Simulation summary

* SrH4P2O6 (space group P-1): r2SCAN+rVV10 in-plane effective electron mass m*e,∥ 2.4 m_0, me* (DOS) 5.1 m_0, conduction-band effective DOS at 300 K 2.9e+20 per cm³, ΔE to next CB 0.01 eV, effective mass (holes) 7.4 m_0, in-plane hole effective mass 6.0 m_0
* ordered ZrBr1.5Cl0.5 (space group Pmn2_1): r2SCAN+rVV10 in-plane effective electron mass m*e,∥ 0.68 m_0, me* (DOS) 6.3 m_0, conduction-band effective DOS at 300 K 4e+20 per cm³, ΔE to next CB 0.00 eV, effective mass (holes) 1.1 m_0, in-plane hole effective mass 1.0 m_0
* Na5H29I2O24 (space group P-1): r2SCAN+rVV10 in-plane effective electron mass m*e,∥ 1.4 m_0, me* (DOS) 1.4 m_0, conduction-band effective DOS at 300 K 4e+19 per cm³, ΔE to next CB 0.77 eV, density of states effective mass of holes 23 m_0, VB effective density of states at 300 K 2.8e+21 per cm³
* PaSnBr6 (space group C2/m): r2SCAN+rVV10 in-plane effective electron mass m*e,∥ 4.7 m_0, me* (DOS) 9.6 m_0, conduction-band effective DOS at 300 K 7.4e+20 per cm³, energy separation to the next conduction band of the same spin 0.06 eV, density of states effective mass of holes 22 m_0, VB effective density of states at 300 K 2.6e+21 per cm³
* GaSBr (space group Pmn2_1): r2SCAN+rVV10 in-plane effective electron mass m*e,∥ 0.32 m_0, me* (DOS) 0.38 m_0, conduction-band effective DOS at 300 K 5.9e+18 per cm³, ΔE to next CB 0.36 eV, effective mass (holes) 1.2 m_0, in-plane hole effective mass 0.83 m_0
* Li2PoO3 (space group Cmme): r2SCAN+rVV10 in-plane effective electron mass m*e,∥ 1.1 m_0, me* (DOS) 1.3 m_0, conduction-band effective DOS at 300 K 3.8e+19 per cm³, ΔE to next CB 1.86 eV, effective mass (holes) 2.0 m_0, in-plane hole effective mass 1.6 m_0
* Hg3ZrS2Cl6 (space group P2_1/c): r2SCAN+rVV10 in-plane effective electron mass m*e,∥ 1.2 m_0, me* (DOS) 2.1 m_0, conduction-band effective DOS at 300 K 7.8e+19 per cm³, ΔE to next CB 0.00 eV, effective mass (holes) 3.4 m_0, in-plane hole effective mass 5.9 m_0
* AgRe2O8 (space group P-1): r2SCAN+rVV10 in-plane effective electron mass m*e,∥ 11 m_0, me* (DOS) 11 m_0, conduction-band effective DOS at 300 K 9.1e+20 per cm³, energy separation to the next conduction band of the same spin 2.65 eV, energy of the opposite-spin conduction band minimum above the CBM 2.70 eV, effective mass (holes) 6.1 m_0
* ScCl5 (space group P2/m): r2SCAN+rVV10 in-plane effective electron mass m*e,∥ 0.90 m_0, me* (DOS) 2.3 m_0, conduction-band effective DOS at 300 K 8.6e+19 per cm³, ΔE to next CB 0.36 eV, effective mass (holes) 14 m_0, in-plane hole effective mass 12 m_0
* CoGeOS (space group P2_1/m): r2SCAN+rVV10 in-plane effective electron mass m*e,∥ 1.3 m_0, me* (DOS) 4.1 m_0, conduction-band effective DOS at 300 K 2.1e+20 per cm³, energy separation to the next conduction band of the same spin 0.38 eV, effective mass (holes) 0.85 m_0, in-plane hole effective mass 0.57 m_0
* NpS2Cl2 (space group C2/m): r2SCAN+rVV10 in-plane effective electron mass m*e,∥ 13 m_0, me* (DOS) 7.7 m_0, conduction-band effective DOS at 300 K 5.4e+20 per cm³, energy separation to the next conduction band of the same spin 0.00 eV, effective mass (holes) 7.8 m_0, in-plane hole effective mass 12 m_0
* YAgBr4 (space group C2/m): r2SCAN+rVV10 in-plane effective electron mass m*e,∥ 0.79 m_0, me* (DOS) 3.7 m_0, conduction-band effective DOS at 300 K 1.8e+20 per cm³, ΔE to next CB 0.82 eV, effective mass (holes) 1.2 m_0, in-plane hole effective mass 0.95 m_0
* InSbS (space group C2/m): r2SCAN+rVV10 in-plane effective electron mass m*e,∥ 0.19 m_0, me* (DOS) 0.33 m_0, conduction-band effective DOS at 300 K 4.7e+18 per cm³, ΔE to next CB 0.56 eV, effective mass (holes) 0.65 m_0, in-plane hole effective mass 2.2 m_0
* TlPCl3 (space group P-1): r2SCAN+rVV10 in-plane effective electron mass m*e,∥ 0.16 m_0, me* (DOS) 2.6 m_0, conduction-band effective DOS at 300 K 1.1e+20 per cm³, ΔE to next CB 1.46 eV, effective mass (holes) 0.29 m_0, in-plane hole effective mass 0.19 m_0
* ScPaTe4 (space group C2/m): r2SCAN+rVV10 in-plane effective electron mass m*e,∥ 7.0 m_0, me* (DOS) 14 m_0, conduction-band effective DOS at 300 K 1.4e+21 per cm³, ΔE to next CB 0.03 eV, effective mass (holes) 0.70 m_0, in-plane hole effective mass 0.70 m_0
* Sn2O3 (space group C2/m): r2SCAN+rVV10 in-plane effective electron mass m*e,∥ 0.38 m_0, me* (DOS) 0.58 m_0, conduction-band effective DOS at 300 K 1.1e+19 per cm³, ΔE to next CB 0.88 eV, effective mass (holes) 1.0 m_0, in-plane hole effective mass 0.93 m_0
* NpTeI (space group Pmmn): r2SCAN+rVV10 in-plane effective electron mass m*e,∥ 2.8 m_0, me* (DOS) 4.3 m_0, conduction-band effective DOS at 300 K 2.2e+20 per cm³, energy separation to the next conduction band of the same spin 0.00 eV, energy of the opposite-spin conduction band minimum above the CBM 0.05 eV, effective mass (holes) 1.0 m_0
* Pb2US4I (space group C2/m): r2SCAN+rVV10 in-plane effective electron mass m*e,∥ 11 m_0, me* (DOS) 9.8 m_0, conduction-band effective DOS at 300 K 7.7e+20 per cm³, energy separation to the next conduction band of the same spin 0.07 eV, effective mass (holes) 0.84 m_0, in-plane hole effective mass 0.67 m_0
* As2OS2 (space group P-1): r2SCAN+rVV10 in-plane effective electron mass m*e,∥ 3.2 m_0, me* (DOS) 1.6 m_0, conduction-band effective DOS at 300 K 5.2e+19 per cm³, ΔE to next CB 0.61 eV, effective mass (holes) 1.7 m_0, in-plane hole effective mass 2.0 m_0
* Tc2Br3F3 (space group P2/c): r2SCAN+rVV10 in-plane effective electron mass m*e,∥ 32 m_0, me* (DOS) 22 m_0, conduction-band effective DOS at 300 K 2.7e+21 per cm³, energy separation to the next conduction band of the same spin 0.00 eV, effective mass (holes) 13 m_0, in-plane hole effective mass 13 m_0
* CuAu2InO6 (space group C2/c): r2SCAN+rVV10 in-plane effective electron mass m*e,∥ 1.4 m_0, me* (DOS) 4.5 m_0, conduction-band effective DOS at 300 K 2.4e+20 per cm³, ΔE to next CB 0.19 eV, effective mass (holes) 3.8 m_0, in-plane hole effective mass 3.1 m_0
* CdSb2O4 (space group C2/m): r2SCAN+rVV10 in-plane effective electron mass m*e,∥ 0.60 m_0, me* (DOS) 2.0 m_0, conduction-band effective DOS at 300 K 7.1e+19 per cm³, ΔE to next CB 0.22 eV, effective mass (holes) 1.2 m_0, in-plane hole effective mass 0.82 m_0
* NbIrSe4 (space group Cm): r2SCAN+rVV10 in-plane effective electron mass m*e,∥ 0.51 m_0, me* (DOS) 1.2 m_0, conduction-band effective DOS at 300 K 3.3e+19 per cm³, ΔE to next CB 0.96 eV, effective mass (holes) 0.87 m_0, in-plane hole effective mass 1.4 m_0
* C15H12N6O3Zn (space group P-1): r2SCAN+rVV10 in-plane effective electron mass m*e,∥ 11 m_0, me* (DOS) 9.0 m_0, conduction-band effective DOS at 300 K 6.7e+20 per cm³, ΔE to next CB 0.06 eV, effective mass (holes) 4.3 m_0, in-plane hole effective mass 3.2 m_0
* BeSb2F12 (space group P1): r2SCAN+rVV10 in-plane effective electron mass m*e,∥ 0.91 m_0, me* (DOS) 0.88 m_0, conduction-band effective DOS at 300 K 2.1e+19 per cm³, ΔE to next CB 0.90 eV, effective mass (holes) 19 m_0, in-plane hole effective mass 13 m_0
* GeAsP (space group P1): r2SCAN+rVV10 in-plane effective electron mass m*e,∥ 0.66 m_0, me* (DOS) 1.1 m_0, conduction-band effective DOS at 300 K 2.8e+19 per cm³, ΔE to next CB 0.52 eV, effective mass (holes) 0.43 m_0, in-plane hole effective mass 1.2 m_0
* Sb2Se3 (diantimony triselenide) (space group P2_1/c): r2SCAN+rVV10 in-plane effective electron mass m*e,∥ 0.45 m_0, me* (DOS) 0.50 m_0, conduction-band effective DOS at 300 K 8.7e+18 per cm³, ΔE to next CB 0.15 eV, effective mass (holes) 0.63 m_0, in-plane hole effective mass 0.52 m_0
* BiCu3O2(SeO3)2Br (space group Pmmn): r2SCAN+rVV10 in-plane effective electron mass m*e,∥ 1.5 m_0, me* (DOS) 1.1 m_0, conduction-band effective DOS at 300 K 2.9e+19 per cm³, energy separation to the next conduction band of the same spin 0.06 eV, energy of the opposite-spin conduction band minimum above the CBM 2.12 eV, effective mass (holes) 2.1 m_0
* TlAgTeO3 (space group Iba2): r2SCAN+rVV10 in-plane effective electron mass m*e,∥ 0.62 m_0, me* (DOS) 1.7 m_0, conduction-band effective DOS at 300 K 5.6e+19 per cm³, ΔE to next CB 0.12 eV, effective mass (holes) 4.7 m_0, in-plane hole effective mass 3.3 m_0
* NaMn5Cl12 (space group C2/m): r2SCAN+U+rVV10 in-plane effective electron mass m*e,∥ 3.8 m_0, me* (DOS) 5.2 m_0, conduction-band effective DOS at 300 K 3e+20 per cm³, energy separation to the next conduction band of the same spin 4.53 eV, energy of the opposite-spin conduction band minimum above the CBM 3.50 eV, effective mass (holes) 14 m_0
* Au2SiS3 (space group Pnnm): r2SCAN+rVV10 in-plane effective electron mass m*e,∥ 0.82 m_0, me* (DOS) 1.2 m_0, conduction-band effective DOS at 300 K 3.1e+19 per cm³, ΔE to next CB 0.31 eV, effective mass (holes) 0.78 m_0, in-plane hole effective mass 0.84 m_0
* RuSe2 (ruthenium diselenide) (space group C2/m): r2SCAN+rVV10 in-plane effective electron mass m*e,∥ 1.7 m_0, me* (DOS) 3.3 m_0, conduction-band effective DOS at 300 K 1.5e+20 per cm³, ΔE to next CB 0.34 eV, effective mass (holes) 0.68 m_0, in-plane hole effective mass 0.83 m_0